The In(Sn) defect in PdNi2Sn (P4/mmm) (In doping level: 12.5%) was studied in r2SCAN+rVV10, where its electronic density of states near the Fermi level (within about 0.4 eV) equals 0.787 states/eV per atom.